| crystal | case | functional | remark | result |
|---|---|---|---|---|
| O-covered Ir(111) (0.25 ML, fcc sites, 2×2) | C atom (bonded to 3 F and C; one of 2 alike) of intact adsorbed hexafluoroacetylacetone (enol), surface concentration Γ = 0.98 nm⁻² | RPBE ΔSCF on r2SCAN+rVV10 geometries | not checked against measurements; a bond of the surface opens | core-level C 1s binding-energy shift (relative to C bonded to 3 F and C in gaseous Hhfac, a mean over 2 such atoms, after adding the adsorbate-free surface's work function) -1.76 eV |
| low-cristobalite SiO₂ (101) facet carrying trimethylsilyloxy groups at 2.4/nm² and OH at 2.4/nm² | C atom (in a molecule with no bond to the surface; bonded to 2 O and C) of intact adsorbed CF3COOH, surface concentration Γ = 0.61 nm⁻² | HSE06 ΔSCF on r2SCAN+rVV10 geometries | not checked against measurements; one of several forms of this termination; at best metastable, as a reacted form is lower; less sure, as electrons probably drifted into a level that the hole pulls down | C 1s core-electron binding energy shift (ΔCEBE) relative to C bound to 2 O and C in an isolated CF₃COOH molecule -1.43 eV |
| pristine α-Al₂O₃(0001) | C atom (in C2H6ClSi; bonded to 3 H and Si; C-Si 1.88 Å) of reacted SiMe2Cl2 (split into C2H6ClSi (on O) and Cl (on Al)), surface concentration Γ = 0.73 nm⁻² | r2SCAN ΔSCF on r2SCAN+rVV10 geometries | not checked against measurements; other products may be lower | core-level C 1s binding-energy shift (relative to C bonded to 3 H and Si in gaseous SiMe2Cl2) -0.99 eV; initial-state part of the C 1s shift (relative to C bonded to 3 H and Si in gaseous SiMe2Cl2) 0.13 eV; final-state (screening) part of the C 1s shift (relative to C bonded to 3 H and Si in gaseous SiMe2Cl2) -1.12 eV |
| bare monoclinic HfO2(-111) | C atom (in C3H9OSi; bonded to 3 H and Si; C-Si 1.88 Å) of reacted SiMe3(OH) (split into C3H9OSi (on Hf) and H (on O)), coverage 0.76 per nm² | HSE06 ΔSCF on r2SCAN+rVV10 geometries | not checked against measurements; other products may be lower | core-level C 1s binding-energy shift (relative to C bonded to 3 H and Si in gaseous SiMe3(OH)) -0.84 eV |
| pristine Cu₂O(111) | C atom (bonded to 3 H and Si; one of 3 alike) of intact adsorbed SiMe3Cl, surface concentration Γ = 0.81 nm⁻² | HSE06 ΔSCF on r2SCAN+rVV10 geometries | not checked against measurements; another termination may be more stable; the surface is metastable, as it has a lower form; includes a rearrangement of the slab; at best metastable, as a reacted form is lower | shift of the carbon 1s binding energy from that of carbon bonded to 3 H and one Si in trimethylsilyl chloride vapour -0.29 eV |
| clean Mo(110) surface | C atom (bonded to 3 H and Zn, and to Mo of the surface) of intact adsorbed ZnMe2, surface concentration Γ = 0.89 nm⁻² | RPBE ΔSCF on r2SCAN+rVV10 geometries | not checked against measurements; at best metastable, as a reacted form is lower | ΔBE(C 1s) + Φ(adsorbate-free surface), relative to C coordinated to 3 H and one Zn in gaseous ZnMe2 -1.76 eV |
| bare InAs(110) | C atom (in C2H6N; bonded to 3 H and N; one of 2 alike) of the adsorbed product of the step SiMe3(NMe2) → SiMe3* + NMe2*, coverage 0.64 per nm² | HSE06 ΔSCF on r2SCAN+rVV10 geometries | not checked against measurements; the product may have lower forms | C 1s CLS (reference: C bonded to 3 H and 1 N in gaseous TMSDMA) -1.72 eV |
| Ru(0001) with one fcc-bound H atom per top-layer Ru atom | C atom (in C16H41HfN4, which has no bond to the surface; bonded to 3 H and C; one of 8 alike) of reacted Hf(NEt2)4 (turned into C16H41HfN4 (with H from the slab, with no bond to the surface)), surface concentration Γ = 0.63 nm⁻² | RPBE ΔSCF on r2SCAN+rVV10 geometries | not checked against measurements; other products may be lower; the hole is probably overscreened in this small cell | core-level C 1s binding-energy shift (relative to C bonded to 3 H and C in gaseous Hf(NEt2)4, after adding the adsorbate-free surface's work function) 0.22 eV |